Calculated properties

At the DFT-PBEsol level, a (10-10)-oriented ScInGa2O6 surface in P-3m1 (11.5-Å-thick slab) shows an electron affinity of 4.54 eV.
According to SevenNet-0+D3(BJ) (machine-learned potential), Sn3SiO8 in P2 has a transverse speed of sound in a polycrystal of 3.659 km/s and an elastic Debye temperature of 548.2 K.
At the DFT-PBE level, a (010)-oriented SnGeSb2Te5 surface in Cm (6.2-Å-thick slab) shows an electron affinity of 3.74 eV.
According to PET-OMAD-S (machine-learned potential), LuCuNI in P3m1 has a formation energy of -0.78 eV per atom.
According to DFT (LDA), a (11-20)-cut slab of CrB2 (~7 Å thick, outermost Cr replaced by V) has a density of states within about 0.2 eV of the Fermi level of 0.724 states/eV per atom and a largest spin moment on one atom of 0.021 μB.
According to DFT-PBE, the point defect B_{Si} in Zr3Si3N8 in R3 (1 out of 6) has a lattice constant a of 9.241 Å, a lattice constant c of 6.526 Å, a mean distance from the doped site to its 4 nearest neighbours of 1.728 Å and a change in volume per atom of -1.220 %.
According to DFT-PBEsol, the point defect Ga_{In} in CaIn2 in P63/mmc (25% Ga doping, -2.4% biaxial strain in the (0001) plane) has a lattice constant a of 4.742 Å, a lattice constant c of 7.545 Å, a mean distance from the doped site to its 7 nearest neighbours of 2.954 Å and a change in volume per atom of -2.316 %.
At the PET-MAD-S 1.6 (machine-learned potential) level, the (11-20) surface of HfZrCN in P3m1 (9.6 Å film) shows a surface energy of 2.97 J/m².